Calculated properties

## cyclic surface species cyclo[C(CH2CH3)(SiCl)CHCHCHCH] on the mixed nickel/silicon-terminated NiSi(111) face
rev-vdW-DF2 results
remark: the surface itself rearranges; some starts fell apart, so it may be short-lived
minimum adsorbate–surface Si–Ni distance: 2.37 angstrom
shortest Si(adsorbate)–Si(surface) bond length: 2.40 angstrom
minimum adsorbate–surface C–Si distance: 1.94 angstrom
longest intra-adsorbate C-C bond length: 1.55 angstrom
C–Si bond length in the adsorbate: 1.96 angstrom
Si–Cl bond length in the adsorbate: 2.15 angstrom

## cyclo[CH(SiCl2)CHCHCHCH] on Ni-terminated δ-Ni2Si(100) (axes b < a < c)
rev-vdW-DF2 results
minimum adsorbate–surface Si–Ni distance: 2.24 angstrom
shortest Si(adsorbate)–Si(surface) bond length: 2.92 angstrom
minimum adsorbate–surface Cl–Ni distance: 2.30 angstrom
minimum adsorbate–surface C–Ni distance: 2.06 angstrom
maximum Cl-Si bond length within the adsorbate: 2.23 angstrom
Si–C bond length in the adsorbate: 1.91 angstrom

## SiH3Cl/NiAl(110), clean surface, 1.08 intact molecules per nm²
vdW-DF2 results
remark: partly dissociated, with a bond stretched by over 18%; at best metastable, as a reacted form is lower in r2SCAN+rVV10
shortest Si-Ni bond length between adsorbate and surface: 2.37 angstrom

## Si(CH3)(OCH(CH2N(CH3)2)(CH3)) adsorbed on Ni(111)
rev-vdW-DF2 results
minimum adsorbate–surface Si–Ni distance: 2.22 angstrom
minimum adsorbate–surface N–Ni distance: 2.17 angstrom
C–Si bond length in the adsorbate: 1.89 angstrom
Si–O bond length in the adsorbate: 1.68 angstrom
O–C bond length in the adsorbate: 1.42 angstrom
longest intra-adsorbate C-C bond length: 1.53 angstrom